Calculated properties

A two-dimensional structure of Ga2TeSe was studied in PBE+D3(BJ) (remark: doubtful), where its ionization energy equals 5.38 eV.